HfZrCGe (P-6m2), neutral Zr vacancy, 32-atom cell; DFT (PBEsol); electronic DOS in a window of about ±0.4 eV centered on the Fermi energy: 0.303 states/eV per atom
K2SiF2Br2Cl2 (Fmmm); r2SCAN meta-GGA (remark: doubtful); hole eff. mass (directional harmonic avg.): 1.247 mₑ